the gas-phase reaction Hf(CH3O)3Cp + cyclo[NHSiH2NHSiH2] → Hf(NHSiH2NHSiH2(cyclo[CHCHCHCHCH]))(CH3O)3 (second reactant: a molecular model of a silazane ring of two Si; surface modeled: silicon nitride) was studied in ωB97X-D3(BJ) (remark: the new group bends back onto the metal, which a surface may not allow; a structure keeps a stray imaginary mode), where its ΔS_rxn at 298 K and 1 bar equals -170.9 J/(mol K) and its zero-point energy correction to the reaction enthalpy equals 3.7 kJ/mol. Within ωB97X-D3(BJ), the gas-phase reaction RuCp2 + C6H5OH → Ru(OC6H5)Cp + CpH (second reactant: a molecular model of a phenolic hydroxyl; surface modeled: an oxidised carbon mask, or a resist) (remark: the new group bends back onto the metal, which a surface may not allow) is found to have a ΔS_rxn at 298 K and 1 bar of 32.3 J/(mol K) and a zero-point energy correction to the reaction enthalpy of -8.0 kJ/mol. Within ωB97X-D3(BJ), WOF4 + Si2H6 → WO(SiH3)F3 + SiH3F (silylation, gas phase) is found to have a ΔS_rxn at 298 K and 1 bar of 17.2 J/(mol K) and a zero-point energy correction to the reaction enthalpy of 1.9 kJ/mol. the gas-phase silylation Ni(CH2CHCH2)Cp + Si2H6 → Ni(SiH3)Cp + SiH3CH2CHCH2 was studied in ωB97X-D3(BJ), where its ΔS_rxn at 298 K and 1 bar equals 68.7 J/(mol K) and its zero-point energy correction to the reaction enthalpy equals -2.3 kJ/mol. the gas-phase reaction C6H5NH2 + Si(CH3)(OSiH3)3 → CH4 + Si(OSiH3)3(NHC6H5) (second reactant: a molecular model of a methyl; surface modeled: a low-k organosilicate) was studied in ωB97X-D3(BJ), where its ΔS_rxn at 298 K and 1 bar equals -37.0 J/(mol K) and its zero-point energy correction to the reaction enthalpy equals -3.7 kJ/mol. the gas-phase protolysis AlH(CH3)2 + HCl → Al(CH3)2Cl + H2 was studied in ωB97X-D3(BJ), where its ΔS_rxn at 298 K and 1 bar equals -24.2 J/(mol K) and its zero-point energy correction to the reaction enthalpy equals -3.4 kJ/mol. the gas-phase abstraction Ni(tmeda)Cl2 + H → Ni(CH3N(CH3)CH2CHN(CH3)CH3)Cl2 + H2 (tmeda: tetramethylethylenediamine) was studied in ωB97X-D3(BJ) (remark: spin-contaminated), where its ΔS_rxn at 298 K and 1 bar equals 34.2 J/(mol K) and its zero-point energy correction to the reaction enthalpy equals -10.1 kJ/mol. Within ωB97X-D3(BJ), the gas-phase proton-transfer reaction ScBr3 + CH3OH → Sc(CH3O)Br2 + HBr is found to have a ΔS_rxn at 298 K and 1 bar of 3.4 J/(mol K) and a zero-point energy correction to the reaction enthalpy of -11.7 kJ/mol. the gas-phase protolysis ZnCl2 + N2H4 → Zn(NH2NH)Cl + HCl was studied in ωB97X-D3(BJ), where its ΔS_rxn at 298 K and 1 bar equals 16.1 J/(mol K) and its zero-point energy correction to the reaction enthalpy equals -14.6 kJ/mol. Within ωB97X-D3(BJ), the gas-phase ligand exchange AlF3 + SiCl4 → AlClF2 + SiCl3F is found to have a ΔS_rxn at 298 K and 1 bar of 21.5 J/(mol K) and a zero-point energy correction to the reaction enthalpy of 0.8 kJ/mol. Within ωB97X-D3(BJ), the formation of RhF5 and SiH3F from RhF6 and SiH3 via gas-phase abstraction is found to have a ΔS_rxn at 298 K and 1 bar of 27.1 J/(mol K) and a zero-point energy correction to the reaction enthalpy of 7.7 kJ/mol. GaF3 + Si2H6 → Ga(SiH3)F2 + SiH3F (silylation, gas phase) was studied in ωB97X-D3(BJ), where its ΔS_rxn at 298 K and 1 bar equals 23.6 J/(mol K) and its zero-point energy correction to the reaction enthalpy equals 3.2 kJ/mol. gas-phase ligand exchange between SiCl(CH3)3 and Si2H6 to form SiHCl(CH3)2 and CH3SiH2SiH3 was studied in ωB97X-D3(BJ), where its ΔS_rxn at 298 K and 1 bar equals 25.5 J/(mol K) and its zero-point energy correction to the reaction enthalpy equals 2.4 kJ/mol. the gas-phase reaction between WOCl4 and BCl3 yielding the addition product W(BCl2O)Cl5 was studied in ωB97X-D3(BJ), where its ΔS_rxn at 298 K and 1 bar equals -154.8 J/(mol K) and its zero-point energy correction to the reaction enthalpy equals 3.9 kJ/mol. Within ωB97X-D3(BJ), the gas-phase silylation Mo(CH2CHCH2)Cp(CO)2 + Si2H6 → Mo(SiH3)Cp(CO)2 + SiH3CH2CHCH2 is found to have a ΔS_rxn at 298 K and 1 bar of 41.7 J/(mol K) and a zero-point energy correction to the reaction enthalpy of -2.4 kJ/mol. the gas-phase oxidative addition Mo(CH2CHCH2)Cp(CO) + CH3OH → MoH(CH2CHCH2)(CH3O)Cp(CO) was studied in ωB97X-D3(BJ), where its ΔS_rxn at 298 K and 1 bar equals -185.9 J/(mol K) and its zero-point energy correction to the reaction enthalpy equals 2.5 kJ/mol.